First-principles data

Within hybrid DFT (HSE06), the monoclinic AuI4K(001) surface in No. 14 (thickness t = 6.8 Å) is found to have an ionization energy of 6.2 eV. Within DFT (PBEsol), the (100) surface of NpAs2 in P4/nmm (7.8 Å film) is found to have a work function of 3.9 eV. the monoclinic Mn3NaO6(010) surface in No. 12 (thickness t = 12.6 Å) was studied in DFT (PBEsol), where its surface energy equals 1.3 J/m2. A phosphorus atom occupying a nitrogen lattice site (P_N) (site 2 of 2) in monoclinic MoN6Sc5 in No. 12 (site fraction 1/18) was studied in hybrid DFT (HSE06) (remark: doubtful: the cells may differ in a second way, such as a distortion that only some of them made, so their differences needn't come from the stated change), where its density of states within about 0.4 eV of the Fermi level equals 0.171 states/eV per atom. Within DFT (PBEsol), S substituting for C in Ti2C in Fd-3m (6.25% S) is found to have a density of states within about 0.4 eV of the Fermi level of 0.589 states/eV per atom. Within HSE06+D3(BJ), a 2D sheet of rhombohedral Pd2PtSe3Te3 in No. 146 (1-layer slab) is found to have a calculated band gap of 0.9 eV. Within TM, an antimony atom occupying a selenium lattice site (Sb_Se) (site 4 of 4) in triclinic Pt2Se8SnTi in No. 2 (site fraction 1/16) is found to have a density of states within about 0.4 eV of the Fermi level of 0.278 states/eV per atom. the monoclinic H2HfSe2(010) surface in No. 12 (thickness t = 11.4 Å) was studied in DFT (r2SCAN), where its surface energy equals 0.5 J/m2. Within N12, a neutral vacant chlorine site (Va_Cl) in monoclinic Cl2I2Zr in No. 13 (30-atom host supercell, chemical potentials taken from the elemental phases) (remark: doubtful: it includes the strain energy of another functional's geometry) is found to have a defect formation energy of 3.5 eV. Within DFT-LDA, a carbon atom occupying a selenium lattice site (C_Se) in stannite CdCu2Se4Sn (site fraction 1/16) (remark: doubtful: it includes the strain energy of another functional's geometry) is found to have a substitution energy of 4.2 eV. Within DFT (r2SCAN), a 2D sheet of rhombohedral GeSe3Ti in No. 148 (1-layer slab) is found to have a net moment of 0.1 μB/atom. Within HSE12, an iron atom occupying a chromium lattice site (Fe_Cr) in tetragonal Cr2V3 in No. 139 (site fraction 1/10) is found to have a density of states within about 0.4 eV of the Fermi level of 0.759 states/eV per atom.